Calculated properties

compound & case & method & remark & enthalpy of mixing from the two-dimensional end members GeSe and GeTe of the same structure type [meV/atom] \\
\hline
Ge2TeSe & two-dimensional (2D) nanosheet & HSE06 & doubtful: it includes the strain energy of another functional's geometry & 4.657 \\